Computed values

interstitial H near the interface of Al2O3 on As-terminated In0.5Ga0.5As(001), 1.2 Å into the In0.5Ga0.5As from interface 2, the lower As-terminated (001) face of In0.5Ga0.5As against Al2O3, bonded to 1 As at charge +1, bonded to 1 As at charge -1 | TASK (remark: one site in one model; a metastable level in HSE06; the same calculation in HSE06 missed its lab check) | thermodynamic charge-state transition energy (+1/0) from the valence band top of In0.5Ga0.5As: 0.83 eV